{"formula": "B2W (11-20) surface", "sg": "R-3m, rhombohedral", "case": "9.0 Å film", "xc": "GGA-PBEsol", "E_surf [J/m2]": 3.3}